First-principles data

With rev-vdW-DF2, we obtain for the reaction Mo(CH2CHCH2)Cp(CO)2* → Mo(CH2CHCH2)Cp(CO)* + CO* on Mo(110) precovered with 1.7 CH2CHCH2 per nm² (surface cell area 1.75 nm²) a Mo-C bond length in the transition state (breaking bond) of 2.76 angstrom, a magnitude of the imaginary vibrational wavenumber at the saddle point, slab kept rigid of 53 1/cm, a Q_ads^TS (Bader, net) of -2.86 e and an E_ZPE(TS) − E_ZPE(IS) of -0.01 eV.
With r2SCAN, we obtain for missing O atom with F added, near the boundary of amorphous SiO2 on amorphous InGaZnO4 (0.8 Å into the a-InGaZnO4 from interface 1) (remark: one site in one model; shallow levels aren't counted) a thermodynamically stable charge state for all Fermi levels in the gap of amorphous InGaZnO4 of 1 e.
Calculations on (2,4-dimethylpentadienyl)(ethylcyclopentadienyl)ruthenium adsorbed on amorphous SiO2 with 2.1 OSiMe3 and 2.1 OH per nm² (coverage 0.69 per nm², intact) with ωB97M-V//r2SCAN+rVV10 (remark: not checked against measurements; distant slab atoms move, so it may depend on the cell's size; one small patch, and a learned potential made the glass; the surface is metastable, as it has a lower form) yield an E_ads (negative for stable adsorption) of -1.01 eV.
With ωB97X-D3(BJ), we obtain for gaseous GaH2(OiPr)⁺ (doublet, cation of: dihydrido(isopropoxo)gallium) a zero-point vibrational energy of 2.991 eV.
Calculations on an Al atom (bonded to 4 O at 1.82 to 2.05 Å; 1.8 Å from the defect's centre; 0.1 Å into the amorphous Al2O3 from the interface) at an O vacancy (charge 0; 0.6 Å into the amorphous ZrO2 from the interface) in a stack of a-ZrO2/a-Al2O3 stack with r2SCAN ΔSCF on HSE06 geometries (remark: atoms' shifts narrowly missed their lab check; one small model of the interface; the frozen core made Al's shifts 12% off in test molecules) yield an aluminum 2p binding energy minus its average over the interior of the amorphous Al2O3 lacking the defect of -0.27 eV.
With harmonic transition-state theory on r2SCAN+rVV10//rev-vdW-DF2, we obtain for CH3CH(CH2)CH3 group transfer from adsorbed Al(CH3CH(CH2)CH3)I2 to the Al-terminated Al3Ta(110) surface leaving adsorbed AlI2 (remark: the same calculation in rev-vdW-DF2 missed its lab check on barriers; no saddle was found on the path) a base-10 logarithm of the forward reaction rate constant in s⁻¹ at 200 °C of 8.1, a base-10 logarithm of the forward reaction rate constant in s⁻¹ at 300 °C of 9.2, a base-10 logarithm of the forward reaction rate constant in s⁻¹ at 400 °C of 9.9, a base-10 logarithm of the per-site reverse rate constant in s⁻¹ at 300 °C and unit coverages of 13.1 and a log10 of the fraction of gas-phase collisions with the surface that lead to reaction at 300 °C of 0.0.
Calculations on I trapped at a vacancy of Al in CuAl2 (I4/mcm) with PBEsol on rescaled r2SCAN geometries (remark: not checked against measurements; the small cell strains the interstitial, raising its energy) yield a log₁₀ cv for 50% I trapping at 100 °C (cv in vacancies per host atom) of -45.9, a log₁₀ cv for 50% I trapping at 400 °C (cv in vacancies per host atom) of -25.3 and a log₁₀ cv for 50% I trapping at 800 °C (cv in vacancies per host atom) of -15.8.
Calculations on CaRh3B2 (P6/mmm, #191) (structure optimized with r2SCAN) with r2SCAN + Boltzmann transport with a constant mean free path (remark: this method missed its lab check; a component's sign depends on the scattering that is assumed; the bands' parts of the mean Hall coefficient nearly cancel, so unequal scattering could change even its sign) yield a low-field Hall coefficient R0 for H ∥ a at T = 295 K of -0.654 ×10⁻¹⁰ m³/C, a low-field ordinary RH (295 K, H ∥ c) of 1.94 ×10⁻¹⁰ m³/C and an orientation-averaged normal Hall coefficient at 295 K (low field, negative for n-type conduction) of 0.211 ×10⁻¹⁰ m³/C.
Calculations on Cl interstitial in amorphous In-Zn-O (In:Zn = 2:1) (site that at charge -1 holds Cl as chloride bridging one Zn cation at 2.61 Å and two In cations at 2.69 and 2.91 Å, Fermi energy at the conduction band bottom, half of one Cl2 molecule as reference) with DD-PBE0 (remark: a learned potential made the glass; not checked against measurements; one site in one model) yield a defect formation energy E^f[X^q] for q = -1 of -0.87 eV.
Calculations on isomerization of the cyclic adsorbate cyclo[C(CH3)(O)CHCHCHCH]* to ring-opened CH3C(O)CHCHCHCH* on Ir(211) with optB88-vdW//rev-vdW-DF2 (remark: not checked against measurements) yield a ΔE of reaction with adsorbates at infinite separation of -0.08 eV.
With LAK on r2SCAN geometries, we obtain for an O atom (bonded to 3 In and 1 Zn at 2.08 to 2.52 Å) in amorphous In-Ga-Zn-O (In:Ga:Zn = 10:1:1) (pristine, quenched model 3) (remark: such values missed their lab check; a learned potential made the glass) a C_Q(¹⁷O) of -2.38 MHz.
With HSE06, we obtain for a carbon atom occupying a tin lattice site in rutile stannic oxide (chemical potentials referenced to the elemental phases) (remark: not checked against measurements) a ΔHf (EF = E_VBM + Eg/2) of 5.30 eV, a thermodynamically stable charge state at EF = E_VBM + Eg/2 of 0.00 e, a ΔEf(q = +1) with the Fermi energy at the VBM of 4.14 eV and a ΔEf(q = 0) with the Fermi energy at the VBM of 5.30 eV.
With r2SCAN on r2SCAN+rVV10 geometries, we obtain for the reaction Si-N + H2O → Si-OH + H-N of one molecule with one Si-N bond in amorphous-phase Hf2Si2O5N2 (single representative site, d(Si–N) = 1.7 Å, attacked Si coordination: 2 O + 2 N, leaving N coordination: 3 Si, ∠Si–N–Si = 122° and 123° to the breaking bond) (remark: the same calculation in r2SCAN+rVV10 missed its lab check on reaction energies; a learned potential made the glass; other bonds change too; the search is unsure in glasses with a metal; the attacked bond doesn't fully break) a product-state energy with the free molecule plus empty glass as the zero of energy (negative = more stable) of 0.54 eV.
With PBEsol, we obtain for an oxygen vacancy in a stack of a-Al2O3 between two TiN(001) electrodes (site coordinated to 3 Al and 1 Ti, 2.2 Å from the electrode's surface plane at interface 1, 8.6×10¹³ cm⁻²) (remark: one site in one model; includes a wider rearrangement of the stack; only its sign was checked against measurements) a ΔSBH for electrons (positive = increase in effective work function) of 0.05 eV.
With HISS, we obtain for O interstitial in 5:1:6 (In:Ga:Zn) amorphous In-Ga-Zn oxide (at a site where it rests at charge 0 as a peroxide ion, with O bonded to In at 2.24 Å, In at 2.31 Å, Zn at 2.42 Å, and O bonded to In at 2.20 Å, In at 2.31 Å, In at 2.35 Å) (remark: a learned potential made the glass; not checked against measurements, and a related check on crystals missed; a single hole may be bound too weakly; one site in one model) an acceptor level (0/-1) below Ec of 0.24 eV, a double acceptor level (-1/-2) below Ec of 1.59 eV, an acceptor level (0/-1) above Ev of 2.83 eV and a double acceptor level (-1/-2) above Ev of 1.48 eV.
Calculations on the gas-phase reaction As(NHtBu)3 → As(NHtBu)2 + NHtBu with PBE0-D3(BJ) (remark: not checked against measurements) yield a bond dissociation energy at 298 K (as an enthalpy) of 259.5 kJ mol⁻¹ and a ΔS of reaction at T = 298 K and p = 1 bar of 224 J/(mol K).
With RPBE at r2SCAN's lattice, we obtain for the complex formed by nitrogen in an interstitial position and hydrogen in an interstitial position in 4H-silicon carbide (P6_3mc, #186) (4H polytype, charge state +1, point group Cs) a hydrogen–carbon bond distance in the defect center of 1.103 angstrom and a nitrogen–carbon bond distance in the defect center of 1.361 angstrom.
With PBEsol on rescaled r2SCAN geometries, we obtain for a free-standing 0.54 nm thick (100) film of Cu (Fm-3m) (3 atomic layers, 300 K, current along [011]) (remark: not checked against measurements) a ballistic conductance per unit width at E − EF = -0.2 eV of 8.87 G₀/nm, a ballistic conductance per unit width at E − EF = -0.1 eV of 8.96 G₀/nm, a ballistic conductance per unit width at E − EF = +0.1 eV of 9.06 G₀/nm and a ballistic conductance per unit width at E − EF = +0.2 eV of 9.11 G₀/nm.
With PBE0-D3(BJ)//ωB97X-D3(BJ), we obtain for gas-phase CH3⁺ formation via e⁻ + C2H5Cl → CH2Cl + CH3⁺ + 2e⁻ (parent molecule: chloroethane) a thermochemical threshold at 0 K of 13.66 eV.
With r2SCAN, we obtain for aluminum in an interstitial position in α-tellurium dioxide (P4_12_12, #92) a Bader charge on Al for defect charge state q = +3 of 2.57 e and a Bader charge on Al for defect charge state q = +1 of 2.57 e.
Calculations on an Ru atom inserted into amorphous LaAlO3 (charge state -1, EF at midgap, averaged over the lowest-energy site of each cell) with r2SCAN (remark: not checked against measurements; a learned potential made the glass) yield a heat of solution relative to bulk Ru of 4.62 eV and a solution energy relative to a free Ru atom of -1.65 eV.
With PBEsol on rescaled r2SCAN geometries, we obtain for a suspended (110)-oriented film, 0.72 nm in thickness, of scandium trialuminide (Pm-3m, #221) (ordered array of 4.2 oxygen adatoms per nm² on the upper face of 5 atomic layers ending in aluminum on both sides) (remark: not checked against measurements) an oxygen adsorption energy ΔE_ads per adatom (referenced to ½ O2, negative if favorable, without zero-point correction) of -4.33 eV.
Calculations on (Zn, Hf)-codoped w-AlN with Zn on 16.7% and Hf on 16.7% of cation sites ((0001) film, biaxial strain ε = +2%, one quasi-random cation arrangement in an Al32Zn8Hf8N48 cell) with PBEsol (remark: not checked against measurements) yield a basal-plane static dielectric constant at fixed strain of 10.44 and a static dielectric constant along c at fixed strain of 15.33.
Calculations on an intermediate in the gas-phase ligand-exchange reaction AlCl3 + AlH(CH3)2 → AlHCl2 + Al(CH3)2Cl (singlet state, old and new bonds both present) with PW6B95-D3(BJ)//ωB97X-D3(BJ) (remark: not checked against measurements) yield a H(298 K) − ΣH(free reactants, 298 K) of -152.8 kJ mol⁻¹.